PET-OMat-S (machine-learned potential) run on Cd5S3Se2 (Cm, no. 8) finished: E_form = -0.63 eV per atom
PET-OMat-S (machine-learned potential) run on SrEuSi2Ge2 (Imm2, no. 44) finished: E_form = -0.45 eV per atom
MACE-MPA-0 (machine-learned potential) run on SnGeBi3SbSe8, sheet finished: E_form = -0.34 eV per atom
DFT-r2SCAN run on Mo3Se5Te (Cm, no. 8) (remark: doubtful: it includes the strain energy of another functional's geometry) finished: E_form = -0.66 eV per atom